Computed values

When Mg on Na's site in Na6MgS4 (space group P63mc) (site 6c at 0.15 0.85 0, in the growth that favours it most) is calculated with r2SCAN with HSE06 band edges, the formation energy with Fermi level in mid gap is -0.67 eV.

When the (01-15) Ba2CaSi2O6 surface (space group #166) (outermost layer BaO, subsurface SiO2, from the bulk band edges) is calculated with HSE, the ionization potential is 5.53 eV.